First-principles data

* low-density a-InGaZnO$_4$ (ρ = 4.75 g/cm³), In atom (neighbours O at 2.10, 2.14, 2.27 and 2.44 Å; H at 1.78 Å; nearest metal Ga at 3.27 Å; 1.78 Å from the defect) at an O vacancy holding one H (charge -1; as H on metal; the missing O was bonded to 3 In; nearest metals In at 2.0 Å, In at 2.6 Å, In at 2.9 Å, Zn at 3.1 Å and In at 3.6 Å): LAK on r2SCAN geometries (remark: such values missed their lab check, which had only other elements; a learned potential made the glass; metals trap two of the electrons, and in HSE06 such forms are almost never as stable as charge +1; the sign means little, as η is near 1) ¹¹⁵In quadrupolar coupling constant C_Q -318 MHz, quadrupole asymmetry parameter η 1